Simulation summary

formula; symmetry; method; computed band gap Eg [eV]
Ag2Ga4Al3; C2/m; DFT (r2SCAN); 0.00
KNaPbS2; C2/m; hybrid DFT (HSE06); 2.33